DFT results

K5Na3Br8 [R-3m] by r2SCAN+rVV10 shifted to the HSE06 gap → refractive index at long wavelengths 1.64, electronic permittivity 2.69, refractive index at 589 nm 1.67, birefringence at long wavelengths 0.001, birefringence at 589 nm 0.001, Abbe number 37